Calculated properties

cyclo[C(CH3)CH2CH2CH2CH2CH]* → cyclo[C(CH3)CH2CH2CH2CHCH]* + H* on Mo(110) by RPBE//rev-vdW-DF2 (remark: not checked against measurements) → energy of reaction with all species adsorbed separately -0.39 eV
reaction Al(MeCp)I* → AlI* + (MeCp)* on Al/Sc-terminated Al3Sc(111) by harmonic transition-state theory on rev-vdW-DF2 (remark: this method missed its lab check on barriers) → log10(k_rev/s⁻¹) at 300 °C, per site at unit coverages 7.0